{"compound": "ordered Cd₀.₈Hg₀.₂S₀.₈Se₀.₂", "space_group": "Cm", "system": "(010) surface plane, slab thickness = 8.3 Å", "method": "r2SCAN", "CBM depth below vacuum [eV]": 4.3}
{"compound": "Hf₂PdCu₂", "space_group": "P4/mbm", "system": "(100) surface plane, slab thickness = 13.6 Å", "method": "vdW-DF3-opt2", "remark": "doubtful: it includes the strain energy of another functional's geometry", "specific surface energy [J/m²]": 2.1}
{"compound": "ordered AgIn₀.₅Ga₀.₅SeTe", "space_group": "C2", "method": "HSEsol", "calculated lowest direct band-gap energy E_dir [eV]": 1.022}
{"compound": "NiAu₂In", "space_group": "P4/mmm", "system": "V(Ni)[0], supercell of 32 atoms", "method": "r²SCAN+rVV10", "electronic DOS in a window of about ±0.4 eV centered on the Fermi energy [states/eV per atom]": 0.429}
{"compound": "La₂ScPt₃Si₄", "space_group": "P4̄m2", "method": "r2SCAN", "electronic DOS in a window of about ±0.4 eV centered on the Fermi energy [states/eV per atom]": 0.394}
{"compound": "Sc₄Au₃Ge", "space_group": "R3̄m", "system": "(101̄0) surface plane, slab thickness = 5.5 Å", "method": "r2SCAN", "average nearest-neighbour interatomic distance [angstrom]": 2.727, "slab thickness d between the centres of the outermost atoms [angstrom]": 4.678, "smallest interatomic separation [angstrom]": 2.669}
{"compound": "Hf₆CN₅", "space_group": "P2/m", "system": "C(N)[0] (site 3 of 3), 24 atoms per supercell, pure elements as reference", "method": "OFR2", "remark": "doubtful: it includes the strain energy of another functional's geometry", "E_form [eV]": 1.3}
{"compound": "Sc5Ga2Si", "space_group": "Fmmm", "system": "Mg substituting for Sc (11-fold site), 1 in 20", "method": "PET-OMAD-S (machine-learned potential)", "energy of substitution [eV]": 0.7}
{"compound": "LaSc2Al2", "space_group": "P4/mbm", "system": "(100) surface, 4.3 Å film", "method": "r2SCAN", "electron work function [eV]": 3.8}
{"compound": "Mg₂ScSn₃", "space_group": "Cmmm", "system": "(100) surface plane, slab thickness = 9.0 Å", "method": "LDA", "calculated energy gap [eV]": 0.0}
{"compound": "Sc₂SbBi", "space_group": "P6₃/mmc", "system": "Cd(Sc), on 1 of 16 sublattice sites", "method": "N12", "remark": "doubtful: it includes the strain energy of another functional's geometry", "energy of substitution [eV]": 2.3}
{"compound": "CrCo₂", "space_group": "Cmcm", "system": "(010) surface plane, slab thickness = 12.8 Å", "method": "PBEsol", "electron work function [eV]": 5.2}
{"compound": "NaScBi2O6", "space_group": "R3", "system": "Te substituting for Bi (site 1 of 2), 25% Te", "method": "PBEsol", "remark": "doubtful", "calculated maximum gap around the Fermi energy [eV]": 1.132, "calculated energy gap between occupied and unoccupied states [eV]": 0.031}
{"compound": "PdAl", "space_group": "P213", "system": "Mg substituting for Pd, 25% Mg", "method": "r2SCAN", "electronic DOS in a window of about ±0.4 eV centered on the Fermi energy [states/eV per atom]": 0.246}
{"compound": "Zr₂S", "space_group": "P3̄m1", "method": "PET-MAD-S 1.6 (machine-learned potential)", "G_H [GPa]": 58.04, "E_Hill [GPa]": 151.9, "C11 [GPa]": 211.0, "C12 [GPa]": 82.77, "C13 [GPa]": 99.24, "C33 [GPa]": 204.1}
{"compound": "Ag₉ZnAl₂", "space_group": "P4/mmm", "system": "Pt(Ag) (site 3 of 4), on 1 of 18 sublattice sites", "method": "r2SCAN", "average distance from the dopant site to its 12 nearest neighbors [angstrom]": 2.851, "change in cell volume per atom [%]": -0.956}